DFT results

Ta (Im-3m) (in shear on (123) along [-1-11], other stresses relaxed) was studied in RPBE (remark: past the first instability in r2SCAN), where its true shear stress (at 17.5% shear strain) equals 5.95 GPa, its true shear stress (at 20% shear strain) equals 6.10 GPa, its true shear stress (at 21% shear strain) equals 6.09 GPa, its true shear stress (at 22.8% shear strain) equals 5.92 GPa and its true shear stress (at 24.5% shear strain) equals 5.49 GPa. Within DFT (PBEsol), VSi2 (P6222) (C40 structure, in shear on (0001) along [01-10], other stresses relaxed) is found to have a true shear stress (at 21% shear strain) of 23.4 GPa, a true shear stress (at 22.8% shear strain) of 22.6 GPa and a true shear stress (at 24.5% shear strain) of 19.2 GPa. Ti2AlC (P63/mmc) (MAX-phase structure, in shear on (0001) along [1-100], other stresses relaxed) was studied in r2SCAN meta-GGA, where its true shear stress (at 12.2% shear strain) equals 9.81 GPa, its true shear stress (at 12.7% shear strain) equals 9.66 GPa, its true shear stress (at 13.1% shear strain) equals 9.37 GPa and its true shear stress (at 14% shear strain) equals 8.42 GPa. An ordered alloy with Al on 1 of 8 In sites in InP (F-43m) (neutral In7AlP8 cell of symmetry F-43m, in shear on (111) along [11-2], other stresses relaxed) was studied in r2SCAN meta-GGA, where its true shear stress (at 42% shear strain) equals 4.97 GPa and its true shear stress (at 45.5% shear strain) equals 4.82 GPa. Within r2SCAN meta-GGA, SiC (F-43m) (in shear on (001) along [100], other stresses relaxed) is found to have a true shear stress (at 21% shear strain) of 49.1 GPa, a true shear stress (at 24.5% shear strain) of 54.5 GPa, a true shear stress (at 28% shear strain) of 58.9 GPa, a true shear stress (at 31.5% shear strain) of 63.0 GPa, a true shear stress (at 35% shear strain) of 66.4 GPa and a true shear stress (at 35.9% shear strain) of 67.6 GPa. Within r2SCAN meta-GGA, GeTe (R3m) (polar rhombohedral structure, in shear on (0001) along [-12-10], other stresses relaxed) is found to have a true shear stress (at 1.4% shear strain) of 0.26 GPa, a true shear stress (at 3.5% shear strain) of 0.59 GPa, a true shear stress (at 4.4% shear strain) of 0.71 GPa, a true shear stress (at 5.2% shear strain) of 0.78 GPa and a true shear stress (at 5.7% shear strain) of 0.79 GPa. RuSi (Pm-3m) (in shear on (110) along [1-10], other stresses relaxed) was studied in r2SCAN meta-GGA (remark: past the first instability in r2SCAN), where its true shear stress (at 14% shear strain) equals 21.5 GPa, its true shear stress (at 15.9% shear strain) equals 21.9 GPa, its true shear stress (at 17.5% shear strain) equals 21.6 GPa, its true shear stress (at 19.2% shear strain) equals 21.0 GPa and its true shear stress (at 21% shear strain) equals 20.2 GPa. Ni3Al (Pm-3m) (L12 structure, in shear on (111) along [1-10], other stresses relaxed) was studied in r2SCAN meta-GGA, where its true shear stress (at 1.4% shear strain) equals 0.93 GPa, its true shear stress (at 3.5% shear strain) equals 2.33 GPa, its true shear stress (at 7% shear strain) equals 4.65 GPa, its true shear stress (at 10.5% shear strain) equals 6.13 GPa, its true shear stress (at 12.2% shear strain) equals 6.53 GPa and its true shear stress (at 14% shear strain) equals 6.73 GPa. Ag (Fm-3m) (in shear on (111) along [-1-12], other stresses relaxed) was studied in r2SCAN meta-GGA, where its true shear stress (at 1.4% shear strain) equals 0.27 GPa, its true shear stress (at 3.5% shear strain) equals 0.75 GPa, its true shear stress (at 7% shear strain) equals 1.70 GPa and its true shear stress (at 10.5% shear strain) equals 2.68 GPa. Within r2SCAN meta-GGA, TaAl3 (I4/mmm) (D022 structure, under a constant hydrostatic pressure of 8 GPa, in shear on (001) along [010], other stresses relaxed, stress and strain counted from the hydrostatic state) is found to have a true shear stress (at 1.4% shear strain) of 1.93 GPa, a true shear stress (at 3.5% shear strain) of 4.78 GPa, a true shear stress (at 7% shear strain) of 9.32 GPa, a true shear stress (at 10.5% shear strain) of 13.4 GPa, a true shear stress (at 14% shear strain) of 17.0 GPa and a true shear stress (at 17.5% shear strain) of 19.7 GPa.